DFT results

Crystal  Space group  System  Method  Result
Y₄Hf₃  I4/mmm  -  PBEsol  average volume per atom 26.2 Å^3/atom
infinite-layer SrCuO₂  P4/mmm  -  PBEsol  enthalpy of formation -1.81 eV atom⁻¹
PbZn₃SSe₃  P3m1  -  r2SCAN  theoretical Eg (direct) 1.679 eV
Ca₂La₂Pd₂CuAg  Cm  0.5 GPa  PBEsol  average volume per atom 24.1 Å^3/atom
WNb₃C₂N₂  P3m1  -  PBEsol  elastic stiffness constant C33 831.2 GPa; elastic stiffness constant C44 190.2 GPa; Voigt-Reuss-Hill Poisson ratio ν_VRH 0.243; polycrystalline longitudinal elastic wave velocity vl 7.838 km/s; polycrystalline transverse sound velocity 4.566 km/s; θD from elastic constants 683.7 K
C₅H₄I₂OS₂  C2/c  -  rVV10  conduction-band effective mass 1.00 m0
Ag₄Co₃IrTe₈  R-3m  under biaxial strain of -2% in the (0001) plane  HSE06  energy difference ΔE with respect to the unstrained lattice 8.598 meV atom⁻¹; average in-plane normal stress (+ tensile, − compressive) -2.659 GPa
Rb₄HfS₄  I-42m  1 GPa  HSE06  average volume per atom 40.4 Å^3/atom